(001)-oriented Zr2ScP surface [Cmcm], 12.5 Å thick film by r²SCAN+SOC -> surface formation energy 2.12 J m⁻²
NiAl2 [C2/m], (100) surface, 12.8 Å film by MACE-MPA-0 (machine-learned potential) -> surface formation energy 1.05 J m⁻²
PdNiF6 [R-3], (11-20) surface, 7.4 Å film by r²SCAN+rVV10 -> surface formation energy 1.04 J m⁻²
(001)-oriented Cu2Pt surface [I4_1/amd], 11.1 Å thick film by r²SCAN -> surface formation energy 1.88 J m⁻²
(110)-oriented Ru2TaTi3 surface [P4/mmm], 4.3 Å thick film by SOGGA (remark: doubtful: it includes the strain energy of another functional's geometry) -> surface formation energy 2.56 J m⁻²
La4SnSe3 [I4/mmm], (100) surface, 15.4 Å film by PET-MAD-S 1.6 (machine-learned potential) -> surface formation energy 0.54 J m⁻²
(001)-oriented Ga2Au8Sc surface [C2/m], 19.4 Å thick film by HISS (remark: doubtful: it includes the strain energy of another functional's geometry) -> surface formation energy 0.86 J m⁻²
Y2Cu6Al [P-3m1], (10-10) surface, 13.9 Å film by PET-OMat-S (machine-learned potential) -> surface formation energy 1.16 J m⁻²
SrNi4P2 [P42/mnm], (001) surface, 8.7 Å film by HSE (remark: doubtful: it includes the strain energy of another functional's geometry) -> surface formation energy 1.35 J m⁻²
(110)-oriented Sc5Si2Te2 surface [Cmce], 12.9 Å thick film by vdW-DF3-opt1 (remark: doubtful: it includes the strain energy of another functional's geometry) -> surface formation energy 1.48 J m⁻²
(110)-oriented InZnScMg surface [F-43m], 7.2 Å thick film by r²SCAN -> surface formation energy 0.95 J m⁻²
(10-10)-oriented Hf3Sc2N4 surface [P-3m1], 8.3 Å thick film by PET-MAD-S 1.6 (machine-learned potential) -> surface formation energy 2.84 J m⁻²
(101)-oriented Mo4Ta5Hf surface [P4/mmm], 6.3 Å thick film by r²SCAN -> surface formation energy 3.07 J m⁻²
(100)-oriented CdBeSe2 surface [Pmn2_1], 7.8 Å thick film by HISS (remark: doubtful: it includes the strain energy of another functional's geometry) -> surface formation energy 0.33 J m⁻²
(100)-oriented NiCaGe surface [P4/nmm], 6.2 Å thick film by HSE (remark: doubtful: it includes the strain energy of another functional's geometry) -> surface formation energy 0.88 J m⁻²
(0001)-oriented tricopper silicide surface [P6_3/mmc], 8.1 Å thick film by BEEF-vdW (remark: doubtful: it includes the strain energy of another functional's geometry) -> surface formation energy 1.01 J m⁻²
PbHfO3 [C2/m], (110) surface, 3.7 Å film by HSE -> surface formation energy 0.39 J m⁻²
(001)-oriented HfNiAs2 surface [Pnma], 19.4 Å thick film by r²SCAN+rVV10 -> surface formation energy 1.58 J m⁻²
(110)-oriented ZnCuAs surface [F-43m], 4.1 Å thick film by r²SCAN -> surface formation energy 0.54 J m⁻²
(110)-oriented MoTi5 surface [P-1], 7.9 Å thick film by HSEsol (remark: doubtful: it includes the strain energy of another functional's geometry) -> surface formation energy 2.62 J m⁻²
(110)-oriented Cu4Ag surface [P4/nmm], 7.6 Å thick film by PET-OMAD-S (machine-learned potential) -> surface formation energy 1.58 J m⁻²
(100)-oriented PdTi2Si2 surface [P4/mbm], 12.4 Å thick film by r²SCAN+SOC (remark: doubtful: it includes the strain energy of another functional's geometry) -> surface formation energy 2.15 J m⁻²
Ba6NiCu [P-31c], (11-20) surface, 7.6 Å film by HSE (remark: doubtful: it includes the strain energy of another functional's geometry) -> surface formation energy 0.40 J m⁻²
(001)-oriented InBa4O surface [I4_1/a], 13.5 Å thick film by vdW-DF (remark: doubtful: it includes the strain energy of another functional's geometry) -> surface formation energy 0.55 J m⁻²